Q: What does PBE0-D3(BJ) on r²SCAN+rVV10 geometries give for one HCl molecule in a-GeSe2 (at one cell's bottleneck, in a ring of 10 Ge and 10 Se atoms, centred 2.49 Å from the nearest atom of the undisturbed glass, closest contact H to Se 2.03 Å) (remark: not checked against measurements; a learned potential made the glass)?
A: The permeation activation energy EP (maximum along the most favorable pathway through the glass, measured from the free gas) is 0.22 eV and the migration energy Em (deepest site to the peak of the lowest-barrier path across the glass) is 0.74 eV.